Computed values

We ran hybrid DFT (HSE06) on Cu₄Ni₃Ru (P4̄m2) and found that its computed Eg is 0.00 eV. We ran PET-MAD-S 1.6 (machine-learned potential) on Mo₂As₃ (C2/m) (under biaxial strain of +0.8% in the (001) plane) and found that its total energy per atom referenced to zero strain is 1.562 meV/atom and its average in-plane stress (tensile positive) is 1.736 GPa. When ReSTe (F-43m) (+1% biaxial strain in the (111) plane) is calculated with hybrid DFT (HSE06), the computed direct gap Eg,dir is 1.010 eV. We ran DFT (r2SCAN) on BiGaMg₂O₆ (R3) and found that its computed direct gap Eg,dir is 1.882 eV. When CuAg₅ (P4/mmm) is calculated with AM05, the mean density of states in a window of roughly ±0.2 eV centred on EF is 0.264 states/eV per atom, the arithmetic mean of the Voigt and Reuss shear moduli is 30.58 GPa, the polycrystalline Young's modulus (Hill) is 84.52 GPa, the elastic tensor component C11 is 169.7 GPa, the elastic tensor component C12 is 72.80 GPa and the elastic tensor component C13 is 114.2 GPa. When CrAsSe (Pca2₁) (+−+− spin arrangement) is calculated with hybrid DFT (HSE06), the max. atomic spin moment ms is 3.121 Bohr magnetons and the ΔE relative to the FM-initialised state is 95.23 meV per Cr atom. We ran DFT-PBEsol on t-HfO₂ (+1.6% uniaxial deformation along [110]) (remark: doubtful) and found that its hole conductivity effective mass (directional harmonic mean) is 1.545 m_e. We ran hybrid DFT (HSE06) on Mg4CdSnS6 (P2/m) and found that its computed direct gap Eg,dir is 2.770 eV and its hole conductivity effective mass (directional harmonic mean) is 0.562 m_e.